Simulation summary

Task: estimate the PBE+U result for CuNi3O4 (P4/nmm).
Answer: density 6.56 g/cm³ and states at Fermi level 0.32 per eV per atom